RbTcH2Cl8 (space group P-1, no. 2) was studied in DFT-HSE06, where its calculated band gap equals 0.74 eV.
Fr2GaF5 (space group P4/mmm) was studied in r2SCAN+SOC, where its spin-orbit-induced spin splitting in the valence band equals 0.00 meV, its coefficient α of the SOC-induced valence-band spin splitting equals 0.00 eV Å, its magnitude of the conduction-band spin splitting equals 0.00 meV and its conduction-band spin-splitting coefficient α equals 0.00 eV Å.